Computed values

compound  system  method  remark  result
3C-SiC (F-43m) with Pb on 3.12% of the C sites (1.5×10²¹ cm⁻³)  periodic array of neutral dopants, at the undoped r2SCAN lattice, no spin-orbit coupling  r2SCAN  not checked against measurements; the valence band edge is ill-defined  calculated ⟨E⟩ − E_VBM of the Pb p gap level 0.88 eV; calculated lowest energy of the Pb-derived p level in the gap, relative to the valence band maximum 0.49 eV; calculated top of the Pb p level in the gap, above the valence band edge 1.17 eV; occupancy of the Pb p level in the band gap 100 %; lead share of the lead p level in the band gap 31 %
cubic SrTiO3:W (Pm-3m) with W_Ti on 3.7% of Ti sites, 6.2×10²⁰ cm⁻³  periodically repeated neutral dopants, lattice constants fixed at the undoped r2SCAN values, no SOC  TASK on r2SCAN geometries  not checked against measurements; the mass is rough, as the band is strongly mixed  zone-folding-corrected Fermi velocity ratio vF(doped)/vF(undoped band) 1.01